[r2SCAN+rVV10] amorphous Ti0.89Ta0.11O2.055 (remark: a learned potential made the glass; this method failed its lab check; its conductivities tend to be low): thermal conductivity (Allen-Feldman, 100 K) = 0.473 W/m-K, thermal conductivity (Allen-Feldman, 150 K) = 0.704 W/m-K, thermal conductivity (Allen-Feldman, 200 K) = 0.876 W/m-K, thermal conductivity (Allen-Feldman, 250 K) = 1.00 W/m-K, thermal conductivity (Allen-Feldman, 400 K) = 1.21 W/m-K, thermal conductivity (Allen-Feldman, 500 K) = 1.27 W/m-K
[r2SCAN+rVV10] amorphous In0.49W0.19Sn0.18Zn0.14O1.805 (remark: a learned potential made the glass; this method failed its lab check; its conductivities tend to be low): thermal conductivity (Allen-Feldman, 600 K) = 0.787 W/m-K
[r2SCAN+rVV10] amorphous Hf60La40 oxynitride with 46% N (remark: a learned potential made the glass; this method failed its lab check; its conductivities tend to be low): thermal conductivity (Allen-Feldman, 600 K) = 0.823 W/m-K
[r2SCAN+rVV10] amorphous As50Sb5Sn15Te30 (remark: a learned potential made the glass; this method failed its lab check; its conductivities tend to be low): thermal conductivity (Allen-Feldman, 100 K) = 0.153 W/m-K, thermal conductivity (Allen-Feldman, 150 K) = 0.160 W/m-K, thermal conductivity (Allen-Feldman, 200 K) = 0.163 W/m-K, thermal conductivity (Allen-Feldman, 250 K) = 0.164 W/m-K, thermal conductivity (Allen-Feldman, 400 K) = 0.165 W/m-K, thermal conductivity (Allen-Feldman, 500 K) = 0.166 W/m-K
[r2SCAN+rVV10] amorphous As33S24Se43 (remark: a learned potential made the glass; this method failed its lab check; its conductivities tend to be low): thermal conductivity (Allen-Feldman, 600 K) = 0.150 W/m-K
[r2SCAN+rVV10] amorphous In0.49Sn0.37Si0.14O1.755 (remark: a learned potential made the glass; this method failed its lab check; its conductivities tend to be low): thermal conductivity (Allen-Feldman, 100 K) = 0.399 W/m-K, thermal conductivity (Allen-Feldman, 150 K) = 0.523 W/m-K, thermal conductivity (Allen-Feldman, 200 K) = 0.608 W/m-K, thermal conductivity (Allen-Feldman, 250 K) = 0.667 W/m-K, thermal conductivity (Allen-Feldman, 400 K) = 0.759 W/m-K, thermal conductivity (Allen-Feldman, 500 K) = 0.787 W/m-K
[r2SCAN+rVV10] amorphous La0.54Al0.46O1.5 (remark: a learned potential made the glass; this method failed its lab check; its conductivities tend to be low): thermal conductivity (Allen-Feldman, 600 K) = 0.868 W/m-K
[r2SCAN+rVV10] amorphous In0.64Ga0.23Hf0.13O1.565 (remark: a learned potential made the glass; this method failed its lab check; its conductivities tend to be low): thermal conductivity (Allen-Feldman, 600 K) = 0.892 W/m-K